r2SCAN+rVV10 run on Ba₂PF [P3m1, #156] finished: 11 component of the elastic stiffness tensor in Voigt notation = 51.6 GPa, 12 component of the elastic stiffness tensor in Voigt notation = 18.9 GPa, 13 component of the elastic stiffness tensor in Voigt notation = 21.6 GPa, 33 component of the elastic stiffness tensor in Voigt notation = 46.9 GPa, 44 component of the elastic stiffness tensor in Voigt notation = 6.8 GPa, 14 component of the elastic stiffness tensor in Voigt notation = 2.5 GPa
r2SCAN meta-GGA run on Mg₆Pd₅Sn [Immm, #71] finished: 11 component of the elastic stiffness tensor in Voigt notation = 155 GPa, 12 component of the elastic stiffness tensor in Voigt notation = 83.3 GPa, 13 component of the elastic stiffness tensor in Voigt notation = 41.9 GPa, 22 component of the elastic stiffness tensor in Voigt notation = 98.3 GPa, 23 component of the elastic stiffness tensor in Voigt notation = 91.0 GPa, 33 component of the elastic stiffness tensor in Voigt notation = 147 GPa
r2SCAN meta-GGA run on Er₂ReC₂ [Pnma, #62] finished: 44 component of the elastic stiffness tensor in Voigt notation = 58.7 GPa, 55 component of the elastic stiffness tensor in Voigt notation = 100 GPa, 66 component of the elastic stiffness tensor in Voigt notation = 74.3 GPa
r2SCAN meta-GGA run on ordered Ta₀.₇₅Nb₀.₂₅Cr₂ [P3m1, #156] finished: 11 component of the elastic stiffness tensor in Voigt notation = 380 GPa, 12 component of the elastic stiffness tensor in Voigt notation = 196 GPa, 13 component of the elastic stiffness tensor in Voigt notation = 187 GPa, 33 component of the elastic stiffness tensor in Voigt notation = 400 GPa, 44 component of the elastic stiffness tensor in Voigt notation = 70.1 GPa, 14 component of the elastic stiffness tensor in Voigt notation = -0.2 GPa
r2SCAN meta-GGA run on Nb₅S₂ [C2/c, #15] finished: 11 component of the elastic stiffness tensor in Voigt notation = 274 GPa, 12 component of the elastic stiffness tensor in Voigt notation = 145 GPa, 13 component of the elastic stiffness tensor in Voigt notation = 158 GPa, 22 component of the elastic stiffness tensor in Voigt notation = 229 GPa, 23 component of the elastic stiffness tensor in Voigt notation = 159 GPa, 33 component of the elastic stiffness tensor in Voigt notation = 307 GPa
r2SCAN meta-GGA run on Mg(HSeO₃)₂ [P2₁/c, #14] finished: 46 component of the elastic stiffness tensor in Voigt notation = 0.8 GPa
r2SCAN+rVV10 run on SrLaAsO [Pmc21] (remark: elastically unstable) finished: 11 component of the elastic stiffness tensor in Voigt notation = 87.0 GPa, 12 component of the elastic stiffness tensor in Voigt notation = 47.9 GPa, 13 component of the elastic stiffness tensor in Voigt notation = 32.6 GPa, 22 component of the elastic stiffness tensor in Voigt notation = 66.0 GPa, 23 component of the elastic stiffness tensor in Voigt notation = 34.1 GPa, 33 component of the elastic stiffness tensor in Voigt notation = 108 GPa
r2SCAN meta-GGA run on Ag₇Zr₆F₃₁ [R3̄, #148] finished: 11 component of the elastic stiffness tensor in Voigt notation = 142 GPa, 12 component of the elastic stiffness tensor in Voigt notation = 80.8 GPa, 13 component of the elastic stiffness tensor in Voigt notation = 63.5 GPa, 33 component of the elastic stiffness tensor in Voigt notation = 114 GPa, 44 component of the elastic stiffness tensor in Voigt notation = 23.7 GPa, 14 component of the elastic stiffness tensor in Voigt notation = -0.9 GPa